r2SCANh predicts that PtTl2F6 (space group P-3m1) (+3% uniaxial strain along [1-100]) has a threshold energy for strong absorption (10 per micrometer) of 3.767 eV, a R at 589 nm of 10.06 %, an index of refraction n for 589 nm light of 1.929, an extinction coefficient k at 589 nm of 0.000, an index of refraction n for 193 nm light of 2.498 and an extinction coefficient k at 193 nm of 0.288.
HSE06 hybrid DFT gives chalcopyrite AgInSe2 (space group I-42d) a threshold energy for strong absorption (10 per micrometer) of 2.570 eV, a R at 589 nm of 21.61 %, an index of refraction n for 589 nm light of 2.701, an extinction coefficient k at 589 nm of 0.292, an index of refraction n for 193 nm light of 2.268 and an extinction coefficient k at 193 nm of 1.508. Experiment gives AgInSe2 (I-42d) a refractive index of 2.62 (chalcopyrite, at 10600 nm).
r2SCAN meta-GGA predicts that γ-TeO2 (under uniaxial strain of +2% in the [001] direction) has a threshold energy for strong absorption (10 per micrometer) of 3.893 eV, a R at 589 nm of 15.15 %, an index of refraction n for 589 nm light of 2.275, an extinction coefficient k at 589 nm of 0.000, an index of refraction n for 193 nm light of 2.175 and an extinction coefficient k at 193 nm of 1.308. In the lab, unstrained TeO2 (phase not stated) shows a refractive index of 2.26 (single crystal, at 630 nm, anomalous Bragg diffraction geometry).
TPSS predicts that orthorhombic HfO3 (space group Cmcm) (+1% biaxial strain parallel to (010)) has a threshold energy for strong absorption (10 per micrometer) of 5.971 eV, a R at 589 nm of 12.26 %, an index of refraction n for 589 nm light of 2.078, an extinction coefficient k at 589 nm of 0.000, an index of refraction n for 193 nm light of 2.809 and an extinction coefficient k at 193 nm of 0.373.
HSE06 hybrid DFT gives cubic perovskite LaInO3 a threshold energy for strong absorption (10 per micrometer) of 5.350 eV, a R at 589 nm of 12.23 %, an index of refraction n for 589 nm light of 2.076, an extinction coefficient k at 589 nm of 0.000, an index of refraction n for 193 nm light of 2.580 and an extinction coefficient k at 193 nm of 1.331.
HSE06 hybrid DFT predicts that ilmenite-type ZnGeO3 (space group R-3) (-0.75% biaxial strain parallel to (11-20)) has a threshold energy for strong absorption (10 per micrometer) of 5.675 eV, a R at 589 nm of 9.657 %, an index of refraction n for 589 nm light of 1.902, an extinction coefficient k at 589 nm of 0.000, an index of refraction n for 193 nm light of 2.171 and an extinction coefficient k at 193 nm of 0.242.
r2SCAN meta-GGA gives tetragonal ordered Ga0.8Al0.2P (space group I-4m2) a threshold energy for strong absorption (10 per micrometer) of 3.114 eV, a R at 589 nm of 29.04 %, an index of refraction n for 589 nm light of 3.338, an extinction coefficient k at 589 nm of 0.006 and an extinction coefficient k at 193 nm of 3.089.
HSE06+D3 predicts that monoclinic Te2O2SeS (space group Pm) (-2% biaxial strain parallel to (001)) has a threshold energy for strong absorption (10 per micrometer) of 3.296 eV, a R at 589 nm of 24.39 %, an index of refraction n for 589 nm light of 2.952, an extinction coefficient k at 589 nm of 0.000, an index of refraction n for 193 nm light of 1.629 and an extinction coefficient k at 193 nm of 1.964.
DFT (PBEsol) predicts that K2CaPbI6 (space group Fm-3m) (on the lattice of K2CaPbBr6) has a threshold energy for strong absorption (10 per micrometer) of 3.384 eV, a R at 589 nm of 17.94 %, an index of refraction n for 589 nm light of 2.469, an extinction coefficient k at 589 nm of 0.000, an index of refraction n for 193 nm light of 2.096 and an extinction coefficient k at 193 nm of 2.018.
r2SCAN+rVV10 predicts that C3H3BrO2 (space group Cmc21) has a threshold energy for strong absorption (10 per micrometer) of 3.306 eV, a R at 589 nm of 10.35 %, an index of refraction n for 589 nm light of 1.949, an extinction coefficient k at 589 nm of 0.000, an index of refraction n for 193 nm light of 1.536 and an extinction coefficient k at 193 nm of 0.941.
r2SCAN meta-GGA predicts that orthorhombic Sc2VAsO8 (space group Amm2) (+1.5% biaxial strain parallel to (001)) has a threshold energy for strong absorption (10 per micrometer) of 4.074 eV, a R at 589 nm of 12.62 %, an index of refraction n for 589 nm light of 2.102, an extinction coefficient k at 589 nm of 0.000, an index of refraction n for 193 nm light of 2.122 and an extinction coefficient k at 193 nm of 1.040.
evGW@r2SCAN gives orthorhombic BaCu2Se2 (space group Pnma) (+1.5% biaxial strain parallel to (001)) a threshold energy for strong absorption (10 per micrometer) of 2.354 eV, a R at 589 nm of 28.62 %, an index of refraction n for 589 nm light of 3.260, an extinction coefficient k at 589 nm of 0.349, an index of refraction n for 193 nm light of 2.397 and an extinction coefficient k at 193 nm of 1.636.
LAK predicts that orthorhombic PbGe2SSe2 (space group Imm2) (under 4 GPa pressure) has a threshold energy for strong absorption (10 per micrometer) of 1.534 eV, a R at 589 nm of 46.68 %, an index of refraction n for 589 nm light of 4.650, an extinction coefficient k at 589 nm of 1.720, an index of refraction n for 193 nm light of 1.105 and an extinction coefficient k at 193 nm of 2.012.
DFT (PBEsol) gives monoclinic PbLaAgSe3 (space group P21/m) (keeping the BaLaAgSe3 lattice) a threshold energy for strong absorption (10 per micrometer) of 1.956 eV, a R at 589 nm of 41.45 %, an index of refraction n for 589 nm light of 4.454, an extinction coefficient k at 589 nm of 0.827, an index of refraction n for 193 nm light of 1.334 and an extinction coefficient k at 193 nm of 1.737.
TASK gives orthorhombic B6NP5 (space group Pmm2) a threshold energy for strong absorption (10 per micrometer) of 3.854 eV, a R at 589 nm of 25.25 %, an index of refraction n for 589 nm light of 3.020, an extinction coefficient k at 589 nm of 0.026, an index of refraction n for 193 nm light of 4.394 and an extinction coefficient k at 193 nm of 1.871.
DD-r2SCANH predicts that montroydite (HgO) (space group Pnma) (under uniaxial strain of -2.4% in the [010] direction, other dimensions fixed) has a threshold energy for strong absorption (10 per micrometer) of 3.527 eV, a R at 589 nm of 17.98 %, an index of refraction n for 589 nm light of 2.472, an extinction coefficient k at 589 nm of 0.000, an index of refraction n for 193 nm light of 2.211 and an extinction coefficient k at 193 nm of 1.306. As measured, unstrained HgO (yellow, Pnma) has a refractive index of 2.37.